DFT results

compound & symmetry & theory & result \\
\hline
Ba4La3YTe8 & R-3m & r2SCAN+rVV10 & Ba 5d PDOS at E$_F$ (states/eV/Ba atom) 0.52; La 5d PDOS at E$_F$ (states/eV/La atom) 1.02; La 4f PDOS at E$_F$ (states/eV/La atom) 0.17; Y 4d PDOS at E$_F$ (states/eV/Y atom) 1.02; Te 5s PDOS at E$_F$ (states/eV/Te atom) 0.003; Te 5p PDOS at E$_F$ (states/eV/Te atom) 0.061 \\
orthorhombic Co5 Pd1 & Cmmm & r2SCAN & DOS at E$_F$ 0.88 per eV per atom \\